Computed values

Calculations on a complex of a H interstitial and a substitutional P impurity at the C site (Hᵢ–P_C) in 4H-silicon carbide (4H polytype, charge +1, spin 1/2, on the hexagonal site of C, about Cs symmetry, nucleus: Si with 4 C at 1.87 to 1.89 Å, 4.08 Å from the atom with the most spin, mean of 2 alike) with DD-PBE0 on HSE06 geometries (remark: this charge is never the stable one) yield a Voronoi spin population of the atom of 0.009 electrons. With LAK on r²SCAN geometries, we obtain for an In atom (neighbours O at 2.07, 2.09, 2.15, 2.26 and 2.27 Å; nearest metal Zn at 3.09 Å; 5.61 Å from the defect) at an O vacancy (charge +1; the missing O was bonded to 2 In and 1 Ga; nearest metals In at 2.0 Å, In at 2.1 Å, Ga at 2.3 Å, Ga at 3.5 Å and In at 3.8 Å) in amorphous InGaZnO₄ quenched at 270 K/ps (remark: a learned potential made the glass; this form is never the stable one in HSE06) a spin-up minus spin-down s-electron count in the atomic PAW sphere of 0.002 electrons, a p component of the local spin magnetization in the PAW sphere of 0.001 electrons and a l = 2 spin population in the atom's PAW augmentation sphere of 0.001 electrons. With HSE06, we obtain for a substitutional C impurity at the O site (CO) in t-hafnia a highest stable charge state of 6 e and a lowest thermodynamically stable charge state of -2 e. Calculations on the second intermediate in the aqueous cleavage of the Si-H bond of SiF3-H by F⁻ (3 further explicit waters, etchant at 1 mol/L, associative path; at this point: adduct) with ωB97M-V/SMD//B3LYP-D4 yield a Wiberg bond order between the central Si and the leaving H of 0.78, a q_IAO(central Si) of 1.76 e, an IAO-derived partial atomic charge on the H being displaced of -0.32 e and a bond order (Wiberg) of the new Si–O linkage of 0.34. Calculations on one N2 molecule in hydrogenated amorphous carbon (a-C:H) with 36% H (modelled as C96H54) (at one cell's lowest site, centred 2.15 Å from the nearest atom of the undisturbed glass, closest contact N to H 2.16 Å, at rest) with r²SCAN+rVV10 (remark: the glass is a bond-switching model; for the intact gas, which may also react with the glass) yield a QTAIM charge of the molecule of -0.10 e, a molecular bond length of 1.117 Å, a maximum host-atom displacement of 0.27 Å and a glass strain energy of 0.10 eV. With HSE06 on r²SCAN geometries, we obtain for an In atom (bonded to 5 O; 3.25 Å from the defect) at interstitial H (charge -1; as H on metal; nearest metals Zn at 1.6 Å, In at 2.0 Å, Zn at 2.3 Å, Zn at 2.8 Å and In at 3.3 Å) in a-InZnO (In:Zn = 1:2) (remark: such values missed their lab check, which had only other elements; a learned potential made the glass; usually not the lowest form at this charge) a nuclear quadrupole interaction constant C_Q(¹¹⁵In) of 182 MHz. With ωB97M-V//PBE0-D3(BJ), we obtain for the gas-phase reaction GaH2(SH) → GaH2 + SH (remark: not checked against measurements) a BDE at 298 K of 367.5 kJ mol⁻¹, a G(products) − G(reactants) at 298 K and 1 bar of 325 kJ mol⁻¹, a G(products) − G(reactants) at 500 K and 1 bar of 296 kJ mol⁻¹ and a G(products) − G(reactants) at 700 K and 1 bar of 268 kJ mol⁻¹. With RPBE on r²SCAN+rVV10 geometries, we obtain for a shorted capacitor of tetragonal (P42/nmc) HfO2 (100) between Mo(110) electrodes (8 cation planes thick, clamped to the polar phase's lattice, pseudocubic indices, fourfold axis in the plane along the polar phase's long axis, bcc Mo strained to fit the film, abrupt single-domain model) (remark: not checked against measurements) an energy difference ΔE with respect to the equivalent polar-film capacitor of 86 meV per formula unit and a part of the energy relative to the polar capacitor that comes from the two interfaces and the field of 0.01 J/m². With ωB97M-V//ωB97X-D3(BJ), we obtain for the gas-phase DI channel e⁻ + S₃ → 2e⁻ + S₂⁺ + S (parent molecule: trisulfur) (remark: not checked against measurements) a reaction threshold energy from thermochemistry at 0 K of 11.85 eV. Calculations on the second intermediate in In–O bond cleavage of In(OH)₂(H₂O)-OIn(OH)₂(H₂O) (In₂O₃ cluster model) by H₂SO₄ in water (3 further explicit waters, etchant at 1 mol/L, its parts already together, a path on which the metal first binds the new group; at this point: with the bond whole and a new group other than water on the metal) with B3LYP-D4/C-PCM yield a r(In–O_leaving) of 2.440 Å. With rev-vdW-DF2, we obtain for C_Ta in TaSi₂(10-12) (Si-terminated, site depth 4.2 Å) (relaxed C position: off-site) (remark: a host atom moved far off its site; metastable, as the impurity lies lower away from the site) a perpendicular height of carbon measured from the outermost atoms of the clean surface of -2.92 Å, a C displacement from the ideal lattice site of 1.45 Å, a C–Si nearest-neighbour distance of 1.89 Å, a C–Ta nearest-neighbour distance of 2.04 Å, a net Bader charge of C of -2.13 e and a maximum host-atom displacement of 1.26 Å. Calculations on the gas-phase electron-impact dissociative ionization WH₂Cl + e⁻ → H⁺ + WHCl + 2e⁻ with CCSD(T)//ωB97X-D3(BJ) (remark: not checked against measurements) yield a reaction threshold energy from thermochemistry at 0 K of 16.53 eV.